crystal  symmetry  case  method  remark  result
Mg3BN3 (magnesium boron nitride)  P6_3/m  -  r²SCAN  without LO-TO splitting  highest zone-center phonon frequency 1003 cm⁻¹
Ag2CdGeSe2Te2  Fmm2  -  HISS  -  computed band gap 0.73 eV
Ga2InSeTe2  Cm  -1.5% biaxial strain in the (001) plane  rVV10  -  lowest optical phonon at the zone centre (negative if imaginary) 31.90 cm⁻¹
Al4InPSb4  I-4  -  PET-MAD-S 1.6 (machine-learned potential)  without LO-TO splitting  highest zone-center phonon frequency 376 cm⁻¹
C4Ti3W  Pmm2  -  DFT-LDA  -  computed band gap 0.00 eV
Al2Au5Zn  Cmmm  -  GGA-PBEsol  -  bulk modulus 151 GPa
As2Ba2Mn3O2  I-4m2  -  r²SCAN  -  density of states within about 0.2 eV of the Fermi level 0.263 states/eV per atom; spin polarisation near the Fermi level -32.54 %; largest spin moment on one atom 4.149 μB
KAlO2  P-3m1  -  DD-r2SCANH  -  computed smallest direct gap 8.014 eV
MoPtTe4  P-6m2  -  DFT-LDA  -  elastic constant C33 58.68 GPa; elastic constant C44 30.39 GPa; Poisson's ratio (Hill average) 0.255
BeSe3TeZn3  Pmm2  -  HISS  -  volume 22.5 Å³ per atom
Ge2Pb2S3Se  R-3m  on the lattice of Pb2Sn2S3Se  HISS+SOC  -  computed smallest direct gap 0.774 eV
ordered Bi2Se0.5Te2.5  R-3m  +1.6% uniaxial strain along [1-100]  r2SCAN+rVV10  -  lattice constant a 4.395 Å; lattice constant c 61.76 Å; density 7.560 g/cm³; mean distance to the nearest neighbour 3.079 Å; shortest distance from Se to its first shell of neighbours 3.104 Å; longest distance from Se to its first shell of neighbours 3.116 Å
Au2F8LiNa  C2/m  +1.2% biaxial strain in the (001) plane  GGA-PBEsol  without LO-TO splitting  highest zone-center phonon frequency 594 cm⁻¹
SSeSi  Cmmm  at 8 GPa  HSE06+D3(BJ)  -  computed band gap 2.03 eV
CCuLa2  Immm  on the lattice of La2RuC  GGA-PBEsol  -  electron-phonon coupling constant λ 0.434; electrons' mean free path at 300 K 5.252 nm
Ca4InGa5Si2  Imm2  -  r²SCAN  -  volume 23.1 Å³ per atom